{"compound": "underdense amorphous InGaZnO4 of density 4.75 g/cm³", "system": "O atom (bonded to 2 In and 1 Ga; 3.44 Å from the defect) at an O vacancy (charge +2; the missing O was bonded to 2 Ga and 2 Zn; nearest metals Ga at 1.7 Å, Zn at 2.1 Å, Ga at 2.5 Å, Zn at 2.7 Å and Ga at 3.1 Å)", "method": "r2SCAN meta-GGA", "remark": "not checked against measurements; a learned potential made the glass; includes a lasting rearrangement of the glass; without the cell's charged background, about 0.2 eV higher per unit of positive charge; with the core hole its sign may differ", "O 1s binding energy shift in the initial-state approximation, relative to the O mean in the pristine film [eV]": -0.17, "initial-state contribution to the O 1s binding energy shift, referenced to the same atom with no defect present [eV]": -0.06}